GaAs (space group F4̄3m, cubic), Sb_As at the Ga-core Lomer edge dislocation, Burgers vector 1/2⟨110⟩, line along ⟨110⟩, glide plane (001), core structure: 5/7 ring, one defect per 16.0 Å of line / r²SCAN (remark: this method missed its lab check in Si; the clean dislocation would itself be charged; the crystal between the cell's cores is strongly sheared) / binding energy to the dislocation (positive if they attract, charge 0) 0.76 eV
SiC (space group P6₃mc, hexagonal), germanium on the silicon sublattice at the Si core of a basal 30° Shockley partial, 4H polytype, Burgers vector 1/3⟨1-100⟩, line along ⟨11-20⟩, glide plane (0001), core structure: glide set, with its core atoms paired along the line, one defect per 12.3 Å of line / dielectric-dependent r2SCAN hybrid on r2SCAN geometries (remark: the same calculation in r2SCAN missed its lab check in Si) / binding energy to the dislocation (positive if they attract, charge 0) 0.16 eV
Si (space group Fd3̄m, cubic), Lomer edge dislocation with an Li interstitial, Burgers vector 1/2⟨110⟩, line along ⟨110⟩, glide plane (001), core structure: 5/7 ring, one defect per 15.4 Å of line / HSE06 on r2SCAN geometries (remark: the same calculation in r2SCAN missed its lab check; the crystal between the cell's cores is strongly sheared) / binding energy to the dislocation (positive if they attract, Fermi level 0.23 eV above the valence band) 0.37 eV / binding energy to the dislocation (positive if they attract, Fermi level 0.93 eV above the valence band) 0.37 eV